DFT results

Compound; Symmetry; Case; Functional; Surface energy σ [J/m²]
CaLaN₃; Cm; (101̄) surface plane; DFT-r2SCAN; 0.7
BaSrGe₃; Cmcm; (111) surface plane; DFT-r2SCAN; 0.5